DFT (LDA) run on 2H-Ag, biaxial ε∥ = +0.75%, (0001) plane finished: electronic DOS in a window of about ±0.2 eV centered on the Fermi energy = 0.296 states/eV per atom, Fermi velocity averaged over the Fermi surface = 13.07 10⁵ m/s
HSE06@PBE run on trigonal InGa3Te2Se2 (space group #156), biaxial ε∥ = -0.8%, (0001) plane finished: calculated direct band gap = 1.050 eV
hybrid DFT (HSE06) run on orthorhombic ThFeSe3 (space group #63) finished: calculated energy gap = 1.38 eV
r2SCAN+rVV10 run on monoclinic Hf2TaC3 (space group #12) (remark: doubtful: it includes the strain energy of another functional's geometry) finished: ΔE relative to the C2/m ordered structure (50% unlike pairs) = -1.867 meV per atom
DFT (PBEsol) run on cubic PdSe (space group #216) finished: crystal density = 6.984 g/cm^3, average nearest-neighbour interatomic distance = 2.428 Å, a-axis length = 5.607 Å, shortest interatomic distance involving Pd = 2.428 Å; vs lab value: PdSe (P42/m): density = 7.8 g/cm³
EAM (force field) run on Ti3MoAl8 (space group Imm2) finished: volume = 17.1 Å³ per atom
LAK run on trigonal Ho2O2Te (space group #164) (remark: doubtful) finished: electronic DOS in a window of about ±0.2 eV centered on the Fermi energy = 0.347 states/eV per atom, spin polarization ratio near the Fermi energy = -73.03 %
DFT (PBE) run on rhombohedral Ni3Cu3Sn2 (space group #166) finished: a-axis length = 4.272 Å, lattice constant c = 20.97 Å, crystal density = 9.083 g/cm^3, average nearest-neighbour interatomic distance = 2.559 Å, shortest bond length from Cu to its first coordination sphere = 2.513 Å, longest Cu–neighbour distance in the first coordination sphere = 2.988 Å
EAM (force field) run on trigonal Zr2Ta (space group #156) (remark: without LO-TO splitting) finished: maximum zone-center phonon frequency (no LO-TO splitting) = 204 1/cm
SevenNet-l3i5 (machine-learned potential) run on trigonal Sc2YLuO6 (space group #156) finished: volume = 12.3 Å³ per atom
GFN1-xTB (tight binding) run on orthorhombic ZrTi3O8 (space group #21), -3% axial strain in the [001] direction finished: volume = 10.8 Å³ per atom
DFT (PBEsol) run on HfSnGe2O8 (space group Cmm2), +2.25% biaxial strain in the (001) plane finished: a-axis length = 6.645 Å, b lattice parameter = 6.684 Å, lattice constant c = 6.043 Å, crystal density = 7.058 g/cm^3, average nearest-neighbour interatomic distance = 1.932 Å, shortest bond length from Ge to its first coordination sphere = 1.896 Å
PBE+U run on trigonal NaCaFeF6 (space group #163) finished: volume = 14.1 Å³ per atom
DFT (PBE) run on monoclinic Sc3AlIn2N6 (space group #12) finished: calculated energy gap = 0.94 eV
DFT (PBE) run on Al2PAs (space group R3m), at 4 GPa finished: a-axis length = 3.907 Å, lattice constant c = 19.15 Å, crystal density = 3.146 g/cm^3, average nearest-neighbour interatomic distance = 2.372 Å, shortest bond length from Al to its first coordination sphere = 2.351 Å, longest Al–neighbour distance in the first coordination sphere = 2.435 Å
DFT (PBE) run on trigonal CdHg3S4 (space group #156) finished: ΔEf = -0.28 eV/atom
revPBE+D3(BJ) run on orthorhombic SrHgPBr (space group #25), -1% axial strain in the [010] direction finished: volume = 28.2 Å³ per atom
rigid-ion Morse (force field) run on orthorhombic TiGeO4 (space group #65), biaxial ε∥ = +1%, (010) plane finished: volume = 10.1 Å³ per atom
DFT (PBEsol) run on HfSe2, 2D sheet, biaxial in-plane strain ε = +0.8% finished: average nearest-neighbour interatomic distance = 2.660 Å, thickness excluding van der Waals radii = 3.113 Å, shortest bond length from Hf to its first coordination sphere = 2.660 Å, longest Hf–neighbour distance in the first coordination sphere = 2.660 Å
PET-OMat-S (machine-learned potential) run on hexagonal PdRuSi (space group #189) finished: softest optical mode frequency at q = 0 (negative if unstable) = 53.65 1/cm
HSE06@PBE run on rhombohedral SrAl2HfO6 (space group #155), at 4 GPa finished: calculated direct band gap = 5.714 eV
PBE+D3(BJ) run on γ-InSe (space group R3m) finished: volume = 29.3 Å³ per atom
PET-OMat-S (machine-learned potential) run on TiSe2, 2D sheet, biaxial in-plane strain ε = +1% finished: E(ε) − E(0) = 1.516 meV per atom, mean in-plane stress (σxx + σyy)/2 (negative in compression) = 0.671 N/m
DFT (PBEsol) run on rhombohedral MgZnGe2O6 (space group #146) finished: orientationally averaged effective hole mass (harmonic average) = 2.179 mₑ